We ran HSEsol on the tin tungsten oxide SnWO5 in #26 and found that its theoretical smallest direct gap is 4.027 eV. We ran HSE06@PBE on the lead hafnium tin oxide Pb3HfSn2O9 in #123 and found that its theoretical smallest direct gap is 3.736 eV. When MgZnGe2O6 in R3 (-0.8% uniaxial strain along [0001]) is calculated with HSE06@PBE, the theoretical smallest direct gap is 4.969 eV. When the lead zirconium titanium oxide Pb2ZrTiO6 in #99 is calculated with HSE06, the theoretical smallest direct gap is 4.022 eV. When a 2D slab of Sb2SeTe2 (uniaxial strain of +1.5% parallel to the shortest primitive vector) is calculated with PBE0@PBE, the theoretical smallest direct gap is 1.697 eV. We ran HSE06 on HfSSe in #156 and found that its theoretical smallest direct gap is 2.468 eV. When Cd2S3SeZn2 in #156 (biaxially strained by -3% in the (0001) plane) is calculated with PBE0@PBE, the theoretical smallest direct gap is 2.815 eV. When Al2AsSb in P-4m2 is calculated with GW (G₀W₀@LDA), the theoretical smallest direct gap is 1.086 eV. We ran HSE06 on Cu5ClBr4 in I4/mmm and found that its theoretical smallest direct gap is 3.102 eV. We ran PBE0 on Sc3Al2InN6 in C2/m (+1.5% biaxial strain in the (001) plane) and found that its theoretical smallest direct gap is 2.697 eV. We ran GW (G₀W₀@PBE) on AlGaSSe in #156 and found that its theoretical smallest direct gap is 2.770 eV. We ran PBE on a sheet of Sn3PbO4 (-1.6% uniaxial strain in its plane, at right angles to a shortest lattice vector) and found that its theoretical smallest direct gap is 2.895 eV.